HSE06 ΔSCF on r²SCAN+rVV10 geometries run on bare anatase TiO2(101), Cl atom (bonded to Ti of the surface) of reacted SiCl4 (split into Cl3Si (on O and Ti) and Cl (on Ti)), coverage 0.86 per nm² (remark: its lab check passed, but had no case like this; other products may be lower) finished: core-level Cl 2p3/2 binding energy (from the vacuum level of the adsorbate-free surface, calibrated to one measured line) = 203.22 eV
RPBE ΔSCF on r²SCAN+rVV10 geometries run on clean (111) surface of platinum, Cl atom (in ClF; bonded to F, and to Pt of the surface) of reacted ClF3 (split into ClF (on Pt) and 2 × F (on Pt)), coverage 0.94 per nm² (remark: its lab check passed, but had no case like this; other products may be lower) finished: core-level Cl 2p3/2 binding energy (from the Fermi level, calibrated to one measured line) = 199.44 eV
HSE06 ΔSCF on r²SCAN+rVV10 geometries run on OH/Si(111) (1 ML, atop), Cl atom (no bond to the surface; accepting 3 H bonds from O) of reacted ZrCl4 (split into Cl3Zr (on O) and Cl (with no bond to the surface)), coverage 0.87 per nm² (remark: its lab check passed, but had no case like this; an idealized termination; other products may be lower) finished: core-level Cl 2p3/2 binding energy (from the vacuum level of the adsorbate-free surface, calibrated to one measured line) = 202.02 eV
PBEsol ΔSCF on r²SCAN+rVV10 geometries run on clean β-Si3N4(0001) surface, Cl atom (bonded to Si of the surface; one of 2 alike) of reacted Si2Cl6 (split into Cl4Si2 (on N and Si) and 2 × Cl (on Si)), coverage 0.67 per nm² (remark: its lab check passed, but had no case like this; the surface is metastable, as it has a lower form; other products may be lower) finished: core-level Cl 2p3/2 binding energy (from the vacuum level of the adsorbate-free surface, calibrated to one measured line) = 204.86 eV
RPBE ΔSCF on r²SCAN+rVV10 geometries run on bare (100) face of TiN, Cl atom (in Cl3Ti; bonded to Ti, and to Ti of the surface; one of 3 alike) of the adsorbed product of the step TiCl4 → TiCl3* + Cl*, coverage 0.86 per nm² (remark: its lab check passed, but had no case like this; not fully relaxed in its magnetic state; the product may have lower forms) finished: core-level Cl 2p3/2 binding energy (from the Fermi level, calibrated to one measured line) = 199.30 eV
PBEsol ΔSCF on r²SCAN+rVV10 geometries run on clean (110) surface of tantalum, Cl atom (bonded to 3 Ta of the surface; one of 2 alike) of reacted SiH2Cl2 (split into SiH (on Ta), H (on Ta) and 2 × Cl (on Ta)), coverage 0.81 per nm² (remark: its lab check passed, but had no case like this; other products may be lower) finished: core-level Cl 2p3/2 binding energy (from the Fermi level, calibrated to one measured line) = 199.55 eV
r²SCAN ΔSCF on r²SCAN+rVV10 geometries run on clean (0001) surface of hexagonal La2O3, Cl atom (bonded to 2 La of the surface) of reacted SiHCl3 (split into Cl2HSi (on La and O) and Cl (on La)), coverage 0.83 per nm² (remark: its lab check passed, but had no case like this; other products may be lower; a little less sure, as it converged slowly) finished: core-level Cl 2p3/2 binding energy (from the vacuum level of the adsorbate-free surface, calibrated to one measured line) = 202.38 eV
PBEsol ΔSCF on r²SCAN+rVV10 geometries run on clean (100) surface of copper, Cl atom (bonded to B, and to Cu of the surface; one of 2 alike) of intact adsorbed BCl3, coverage 0.99 per nm² (remark: its lab check passed, but had no case like this) finished: core-level Cl 2p3/2 binding energy (from the Fermi level, calibrated to one measured line) = 199.22 eV